Simulation summary

monoclinic HfO2 (P21/c, #14), niobium at the hafnium position adjacent to the fluorine interstitial, charge -1, spin 1/2, about C1 symmetry, nucleus: Hf with 7 O at 2.05 to 2.26 Å, 3.42 Å from the atom with the most spin by PBEsol on HSE06 geometries → Voronoi spin population of the atom 0.012 electrons
HfZrO4 (Pc, #7), yttrium at the zirconium position, polar orthorhombic phase, Hf and Zr in alternate (001) planes, charge 0, spin 1/2, about C1 symmetry, nucleus: Hf with 7 O at 2.09 to 2.24 Å, 2.11 Å from the atom with the most spin by r²SCAN on HSE06 geometries (remark: a lower, rearranged state exists) → Voronoi spin population of the atom -0.011 electrons
GaN, rhodium at the gallium position, charge 0, spin 1, about C3v symmetry, nucleus: Rh with 4 N at 1.99 to 2.07 Å, part of the defect and with the most spin by HSE06 → Voronoi spin population of the atom 1.290 electrons, s-orbital spin population in the atom's PAW sphere 0.002 electrons, p-orbital spin population in the atom's PAW sphere 0.051 electrons, d-orbital spin population in the atom's PAW sphere 1.131 electrons, atomic f spin population ρf (PAW sphere) 0.001 electrons
4H-SiC, vanadium at the silicon position adjacent to a silicon vacancy, 4H polytype, charge -2, spin 1/2, on the hexagonal site of Si and the quasi-cubic site of Si, about C1 symmetry, nucleus: Si with 4 C at 1.83 to 1.91 Å, 1.83 Å from the atom with the most spin, the lower in isotropic coupling's size of 2 such by DD-PBE0 on HSE06 geometries (remark: the ground state is unsure) → Voronoi spin population of the atom 0.006 electrons